DFT results

1. LuTaSe$_4$ (C2/c): DFT-r2SCAN highest phonon frequency at q = 0 for the cell used in the calculation 269.7 cm⁻¹
2. rhombohedral CrAuS2 (R-3m, no. 166), biaxially strained by -1% in the (10-10) plane: DFT-r2SCAN highest phonon frequency at q = 0 for the cell used in the calculation 438.5 cm⁻¹, maximum local spin moment 2.857 μB, strain-induced change in total energy 2.874 meV atom⁻¹, average of the two in-plane principal stresses (tension taken as positive) -2.409 GPa